Computed values

With r2SCAN, we obtain for PbFCl-type CaHCl a highest polar LO phonon frequency of 1155 1/cm.